Computed values

r²SCAN+U run on trirutile LiFe2F6 (#102) finished: specific energy as a cathode for Li = 444 Wh/kg